Computed values

* low-density a-InGaZnO4 (ρ = 4.75 g/cm³), Zn atom (bonded to 4 O; to 5 O without the defect; 2.75 Å from the defect) at an O vacancy holding one H (charge +1; as H on metal; the missing O was bonded to 2 In, 1 Ga and 1 Zn; nearest metals Ga at 2.0 Å, In at 2.0 Å, In at 2.5 Å, Zn at 2.8 Å and Zn at 3.5 Å): r2SCAN meta-GGA (remark: not checked against measurements; a learned potential made the glass; without the cell's charged background, about 0.2 eV higher per unit of positive charge; with the core hole its sign may differ) Zn 1s XPS binding energy shift (initial-state approximation) referenced to the mean of all Zn sites in the defect-free film 0.88 eV, initial-state Zn 1s core-level shift (CLS) from the same atom's binding energy in the pristine structure 0.63 eV